- InGaB<sub>6</sub>Sb<sub>8</sub> [Amm2]: PET-OMat-S (machine-learned potential) compression modulus 75 GPa